DFT results

| formula | symmetry | functional | atomic volume [A^3/atom] |
|---|---|---|---|
| Ca5In | C2/m | r2SCAN meta-GGA | 37.5 |
| Ta2Si | I4/mcm | DFT (PBEsol) | 15.8 |
| AuSnBi | P-43m | PET-OMat-S (machine-learned potential) | 27.7 |
| Zr2AlC MAX phase | P63/mmc | r2SCAN meta-GGA | 17.4 |